According to PET-MAD, harmonic, on a structure that the potential relaxed and DFT didn't, orthorhombic ordered Ta₀.₅Nb₀.₅NI [No. 25] has a frequency of the softest zone-centre optic mode with a machine-learning interatomic potential (negative when imaginary) of 56 cm^-1, a MLIP highest zone-center phonon frequency without the non-analytical correction of 607 cm^-1, a lowest phonon frequency at cell-doubling wavevectors from a machine-learning potential (negative if imaginary) of 17 cm^-1, a largest imaginary phonon frequency from a machine-learning potential (given as negative, 0 if none) of 0 cm^-1, a highest phonon frequency from a machine-learned interatomic potential of 648 cm^-1 and an average vibrational frequency calculated with a machine-learned force field of 253 cm^-1.
According to r2SCAN, hexagonal LiScH₂O [No. 187] has a mean atomic volume of 9.1 A^3/atom.
At the DD-r2SCANH with spin-orbit coupling level, orthorhombic LiBa₂(BO₃)F₂ [No. 26] shows an offset of the lowest direct gap above the band gap computed with DD-r²SCANH of 0.00 eV.
At the r2SCAN level, tetragonal CsCo₄P₃ [No. 99] shows an E_form of -0.49 eV/atom.
At the r2SCAN level, orthorhombic RbZr₂F₉ [No. 62] shows a net magnetic moment μ of 0.00 μB/atom.
When Mn3B4 (Immm) is measured, the density is 5.99 g/cm³ (X-ray density). At the r2SCAN level, orthorhombic Mn₃B₄ [No. 71] shows a crystal density of 6.07 g/cm³, a cohesive energy of the solid of 5.31 eV/atom and a Fermi-level density of states of 0.261 per eV per atom.
At the r2SCAN, of the electrons alone, at long wavelengths level, tetragonal KBC₄N₄ [No. 88] shows an optical birefringence of 0.000 and a refractive index of 1.509.
At the phonons alone in r2SCAN, at 300 K level, cubic NbTc [No. 221] shows an electron λ_mfp(300 K) of 36.0 nm.
At the r2SCAN+rVV10 level, rhombohedral RhSn₃PO₄ [No. 146] shows a crystal density of 6.75 g/cm³, an energy relative to the most stable decomposition products of -12 meV per atom and a cohesive energy of the solid of 5.07 eV/atom.
According to r2SCAN+rVV10, for the best-conducting or the mean polarisation, CdSb8As [R-3m] has a lowest plasmon resonance energy (max-conductivity or avg. polarization) of 16.55 eV.
According to PBEsol, cubic Li₂TbTl [No. 225] (temperature: 300, doping: 20) (remark: 4f levels left out) has an electron m*_cond at n = 10²⁰ cm⁻³ and 300 K of 0.37 m_0, a Fermi surface complexity factor at 300 K for an electron concentration of 10²⁰ cm⁻³ of 9.8, a hole conductivity effective mass m*c (p = 10²⁰ cm⁻³, T = 300 K) of 0.43 m_0 and a Nv*K* for holes (p = 10²⁰ cm⁻³, T = 300 K) of 3.7.
At the PBEsol level, hexagonal TaS [No. 187] shows an electron-phonon-coupling-weighted log-average phonon energy of 16.1 meV, a London magnetic penetration depth of the defect-free crystal of 38 nm, a superconducting coherence length in the clean limit of 68 nm, a spread of SC gap Δ(k) over the FS of 60 % and a λep⟨(ħω)²⟩ of 437 meV².
At the r2SCAN+rVV10 level, orthorhombic BeAuC₂N₃ [No. 59] shows a net magnetic moment μ of 0.00 μB/atom.
At the r2SCAN level, orthorhombic Hg₂MoO₄ [No. 63] shows an E_form of -1.37 eV/atom.
At the r2SCAN+rVV10 level, rhombohedral Ag₃SCl [No. 160] shows a calculated band gap Eg of 0.00 eV.
According to r2SCAN+rVV10, SrB2O4 [R-3] has a lowest optical phonon frequency at Γ of 62 cm^-1 and a highest Γ-point phonon frequency including LO–TO splitting of 1573 cm^-1.